PBEsol on HSE06 geometries gives a nearest-neighbor Hᵢ–Ta_Hf pair in HZO (#7) (polar orthorhombic, layer-by-layer Hf/Zr ordering on (001), defect charge +1, total spin 1/2, defect point group ≈ C1) (remark: this charge is never the stable one) a net spin on all the H atoms of 0.02 electrons, a net spin on all the Hf atoms of 0.03 electrons, a net spin on all the O atoms of 0.25 electrons, a net spin on all the Ta atoms of 0.54 electrons and a net spin on all the Zr atoms of 0.16 electrons.

PBEsol on HSE06 geometries predicts that a nearest-neighbor Hᵢ–Vac_Y pair in cubic yttria (-1 charge state, spin-1/2, at the Y site with 6 O neighbors at an average distance of 2.28 Å, near-C1 symmetry) (remark: this charge is never the stable one) has a net spin on all the H atoms of 0.00 electrons, a net spin on all the O atoms of 1.02 electrons and a net spin on all the Y atoms of -0.02 electrons.